DFT results

With PET-OMat-S (machine-learned potential), we obtain for NbScC2 (R-3m) a bulk modulus B of 221 GPa. With DFT-PBE, we obtain for BiNbO4 (P2/c) a bulk modulus B of 106 GPa. Calculations on Zr4O4TeS3 (R3) with DFT-PBE yield a bulk modulus B of 119 GPa. Calculations on Sc4InN5 (I4/mmm) with DFT-PBE yield a bulk modulus B of 189 GPa.